Simulation summary

Calculations on the etch step (*Ge)(*GeH)2GeH + H2O(g) + H2O(g) → (*Ge)(*GeH)GeH(OH) + *GeH2 + H2O(g) (H2O breaking the Ge-Ge chain bond, with a second H2O as the proton's relay) on slab of Ge(110) whose top-layer atoms are each capped with one H (cell area 1.36 nm²) with r2SCAN+rVV10 yield a product Ge-O bond length (new bond) of 1.80 angstrom and a product Ge-H bond length (new bond) of 1.53 angstrom.